Computed values

Compound & Space group & System & Theory & Remark & Result \\
\hline
3R-silver indium oxide & - & Ca_In, substituted fraction x = 1/7 & r²SCAN+D3(BJ)-ATM & - & cell spin magnetic moment 1 μB; maximum spin magnetic moment on a single atom 0.077 μB \\
eta-Ti3N2 & R-3m & (11-20) face, film 6.0 angstroms in thickness & LDA & doubtful: it includes the strain energy of another functional's geometry & surface energy 3.1 J/m^2 \\
trigonal HfZrTaS6 & P312 & neutral Hf_i, 27-atom supercell & HSE06+D3(BJ) & - & electronic DOS in a window of about ±0.4 eV centered on the Fermi energy 0.309 states/eV per atom \\
rhombohedral MgTi2Pd4Zn & R-3m & neutral Pd_Mg, 32-atom supercell, referenced to the pure elements & r²SCAN+SOC & - & energy of formation 0.3 eV \\
Co3Ni2ZnSi9 & C2/c & far pair & r²SCAN & doubtful: the cell, or its vacuum, may be too small for this result & defect pairing energy (negative when pairing is favourable) 0.172 eV \\
Fe2Co3 & P-6m2 & Ir substituting for Co (site 4 of 4), 16.7% Ir & optB86b-vdW & - & electronic DOS in a window of about ±0.4 eV centered on the Fermi energy 1.522 states/eV per atom; electron spin polarization in an energy window around EF -18.84 %; cell spin magnetic moment 17.55 μB; maximum spin magnetic moment on a single atom 2.435 μB \\
HfTaS2Se2 & P2/m & - & r²SCAN+D3(BJ) & - & formation enthalpy -1.4 eV per atom \\
Fe4CoGe2 & R-3m & neutral Co-on-Fe antisite (next to 3 Co, 7 Fe and 4 Ge), 28-atom cell, from the pure elements & PBEsol & - & energy of formation -0.1 eV \\
orthorhombic Pd2S3 & Pmmn & sheet, layer count 2 & r²SCAN+D3(BJ) & - & conduction band minimum below the vacuum level 4.7 eV \\
monoclinic In2GaAlSb4 & Pm & neutral V_In (site 3 of 4), 32-atom supercell, referenced to the pure elements & r²SCAN & - & energy of formation 2.7 eV \\
chalcopyrite cadmium germanium phosphide & I-42d & F_P, substituted fraction x = 1/16 & HSE06 & doubtful: it includes the strain energy of another functional's geometry & ΔE_sub -1.0 eV \\
cubic TiNb2Mo & F-43m & - & PET-OMat-S (machine-learned potential) & - & min. optical phonon freq. at Γ (imag. as negative) 134.4 cm⁻¹ \\